## Au2RbCsO4 (Amm2)
DFT-PBEsol results
shear modulus (Hill average): 11.56 GPa
Young's modulus (Hill average): 30.71 GPa
highest zone-centre vibration of the computed cell: 599.1 cm⁻¹
energy of mixing from RbAuO2 and CsAuO2 in the Cmcm structure: 4.992 meV/atom
Poisson's ratio (Hill average): 0.328
longitudinal speed of sound in a polycrystal: 2.723 km/s

## Al2GaN3 (I-4m2), at 1.5 GPa
DFT (r2SCAN) results
lowest optical phonon at the zone centre (negative if imaginary): 218.9 cm⁻¹
mean lattice thermal conductivity at 300 K: 137.4 W/(m K)
lattice thermal conductivity across the c axis at 300 K: 163.8 W/(m K)
mean lattice thermal conductivity at 300 K with a single isotope of each element: 144.4 W/(m K)

## IrCsRb2O6 (Fm-3m)
mBJ results
onset of strong absorption (10 per μm): 1.918 eV
reflectance at 589 nm: 52.08 %
refractive index at 589 nm: 4.728
extinction coefficient at 589 nm: 2.579
refractive index at 193 nm: 2.580
extinction coefficient at 193 nm: 0.278

## ordered TiS1.25Se0.75 (Pm)
rVV10 results
mean distance from the Ti site to its 6 nearest neighbours: 2.496 Å